Calculated properties

| formula | functional | C–O stretching frequency of atop CO [cm^-1] |
|---|---|---|
| Au3Pd layer on the (111) face of iridium held at 150 °C | RPBE harmonic vibrations | 2065 |
| Rh3Au/Ir(111) (ε = +1.5%, T = 110 °C) | RPBE harmonic vibrations | 2024 |
| Rh/Ni/Ru(0001) (ε = −2%, T = 190 °C) | RPBE harmonic vibrations | 2031 |
| Ni3Pd/Ni(111) (ε = +2%, T = 220 °C) | RPBE harmonic vibrations | 2030 |
| Rh(111), 285 °C | RPBE harmonic vibrations | 2027 |
| Rh3Ag/Ru/Ag(111), 0 °C | PBE | 1993 |
| Pt3Ag overlayer on Rh/Ir(111) (+2% strain, 150 °C) | RPBE harmonic vibrations | 2049 |
| Au3Cu on Pt/Au(111) at a temperature of 200 °C | RPBE harmonic vibrations | 2067 |